First-principles data

formula	case	functional	remark	nearest-neighbor distance from adsorbate Cu to surface Cu [Å]	d(C_ads–Cu_surf), shortest [Å]	Cu-P bond length of the adsorbed species [Å]	max. C-P bond length (adsorbate) [Å]	largest C-C bond length inside the adsorbate [Å]	Cu-C bond length of the adsorbed species [Å]
Cu(P(CH3)3)Cp adsorbed on Al-terminated θ-CuAl2(001) precovered with 21.9 Cu per nm²	cell cross-section 1.83 nm^2	rev-vdW-DF2	the layer has a lower arrangement that the search missed; the layer is metastable	2.42	2.16	2.27	1.84	1.44	2.32